First-principles data

[RPBE+D4] W diffusion along the coincidence interface of Ru(0001) with two sheets of graphene, matched at 13:16 surface cells, rotated by 13.9°, graphene strained by -1% and -1% (remark: the same calculation in r2SCAN missed its lab check; an idealized interface; its electronic state is unsure; its dispersion energy is unsure): segregation energy, E_seg, with respect to the most stable bulk site in Ru (negative for attraction) = -0.38 eV
[DFT (r2SCAN)] Pt diffusion along the (10-11)[1-210] symmetric tilt grain boundary in hcp Ru (remark: this method missed its lab check): segregation energy, E_seg, with respect to the most stable bulk site in Ru (negative for attraction) = -0.07 eV
[RPBE] H diffusion along the coincidence interface of Ru(0001) with Ta-terminated WC-type TaN(0001), 16:13 lattice match, 13.9° rotation, strains of 2.2% and 2.2% in TaN (remark: the same calculation in r2SCAN missed its lab check; an idealized interface): segregation energy, E_seg, with respect to the most stable bulk site in Ru (negative for attraction) = -0.47 eV
[DFT (r2SCAN)] O diffusion along the coincidence interface of Ru(0001) with β-Si3N4(0001), 25:3 lattice match, 30° rotation, strains of 2.6% and 2.6% in Si3N4 (remark: this method missed its lab check; an idealized interface): segregation energy, E_seg, with respect to the most stable bulk site in Ru (negative for attraction) = -3.45 eV